Task: estimate the r2SCAN meta-GGA result for Mg4Zn2Al (space group No. 166) (remark: elastically unstable).
Answer: elastic constant (C11) 68.0 GPa, elastic constant (C12) 60.3 GPa, elastic constant (C13) 22.5 GPa, elastic constant (C33) 83.1 GPa, elastic constant (C44) 16.2 GPa and elastic constant (C14) -19.4 GPa

Task: estimate the r2SCAN meta-GGA result for Ba2Pt3InGa4 (space group No. 115).
Answer: shear modulus 20.5 GPa, Young's modulus 56.8 GPa, Poisson ratio 0.39, density 9.48 g/cm³, hydrostatic bulk modulus 82.3 GPa and universal anisotropy index 1.8